Computed values

According to SevenNet-0 (machine-learned potential), monoclinic CuAlSSe (Cc, #9) has a shear modulus (Hill average) of 25.64 GPa and a Young's modulus (Hill average) of 68.37 GPa.
According to PET-OMAD-S+D3(BJ) (machine-learned potential), hexagonal Hf3Ge3N8 (P-6, #174) has a shear modulus (Hill average) of 34.45 GPa, a Young's modulus (Hill average) of 95.04 GPa, an elastic constant C11 of 163.1 GPa, an elastic constant C12 of 121.5 GPa, an elastic constant C13 of 84.45 GPa and an elastic constant C33 of 287.9 GPa.
At the PBE level, tetragonal CaTiO2S (P4/mmm, #123) shows a shear modulus (Hill average) of 72.18 GPa, a Young's modulus (Hill average) of 180.1 GPa, an elastic constant C11 of 307.7 GPa, an elastic constant C12 of 109.9 GPa and an elastic constant C13 of 37.95 GPa.
According to SevenNet-0 (machine-learned potential), rhombohedral LuScTe2 (R-3m, #166) has a shear modulus (Hill average) of 19.09 GPa, a Young's modulus (Hill average) of 51.50 GPa, an elastic constant C11 of 86.08 GPa, an elastic constant C12 of 32.66 GPa, an elastic constant C13 of 52.32 GPa and an elastic constant C33 of 63.86 GPa.
According to SevenNet-l3i5 (machine-learned potential), trigonal Co2Al (P-3m1, #164) has a shear modulus (Hill average) of 67.22 GPa, a Young's modulus (Hill average) of 183.3 GPa, an elastic constant C11 of 366.7 GPa, an elastic constant C12 of 166.6 GPa, an elastic constant C13 of 148.2 GPa and an elastic constant C33 of 355.5 GPa.
According to PET-OMat-S (machine-learned potential), Co4B3 (C2/c) has a shear modulus (Hill average) of 96.34 GPa and a Young's modulus (Hill average) of 257.3 GPa.
Experimentally, AlN (P63mc) has a shear modulus of 130 GPa, a Young's modulus of 308 GPa (hexagonal, ceramic), a C11 of 410 GPa, a C12 of 149 GPa, a C13 of 99 GPa and a C33 of 389 GPa (wurtzite, 298 K). At the PET-MAD-S 1.6 (machine-learned potential) level, wurtzite AlN shows a shear modulus (Hill average) of 126.5 GPa, a Young's modulus (Hill average) of 311.4 GPa, an elastic constant C11 of 378.6 GPa, an elastic constant C12 of 118.0 GPa, an elastic constant C13 of 96.50 GPa and an elastic constant C33 of 358.0 GPa.
At the MACE-MPA-0+D3(BJ) (machine-learned potential) level, rhombohedral InGaAl2Se6 (R3, #146) shows a shear modulus (Hill average) of 24.88 GPa, a Young's modulus (Hill average) of 67.05 GPa, an elastic constant C11 of 116.3 GPa, an elastic constant C12 of 63.91 GPa, an elastic constant C13 of 47.04 GPa and an elastic constant C33 of 112.5 GPa.
In the lab, CaB6 (Pm-3m) shows a Young's modulus of 451 GPa (298 K). At the PBEsol level, cubic CaB6 (Pm-3m, #221) shows a shear modulus (Hill average) of 83.95 GPa, a Young's modulus (Hill average) of 212.8 GPa, an elastic constant C11 of 440.6 GPa, an elastic constant C12 of 8.76 GPa, an elastic constant C44 of 39.07 GPa and a Poisson's ratio (Hill average) of 0.268.
At the PET-OMat-S (machine-learned potential) level, rhombohedral Ag3BiS3 (R3c, #161) shows a shear modulus (Hill average) of 7.48 GPa, a Young's modulus (Hill average) of 20.20 GPa, an elastic constant C11 of 42.10 GPa, an elastic constant C12 of 17.52 GPa, an elastic constant C13 of 19.99 GPa and an elastic constant C33 of 20.35 GPa.
According to LDA, Ga3As2Bi (I-4m2) has a shear modulus (Hill average) of 34.27 GPa, a Young's modulus (Hill average) of 86.72 GPa, an elastic constant C11 of 112.2 GPa, an elastic constant C12 of 29.09 GPa, an elastic constant C13 of 44.30 GPa and an elastic constant C33 of 94.60 GPa.
At the GFN1-xTB (tight binding) level, tetragonal Al3PAs2 (I-4m2, #119) shows a shear modulus (Hill average) of 31.34 GPa, a Young's modulus (Hill average) of 81.52 GPa, an elastic constant C11 of 118.0 GPa, an elastic constant C12 of 31.70 GPa, an elastic constant C13 of 54.47 GPa and an elastic constant C33 of 95.39 GPa.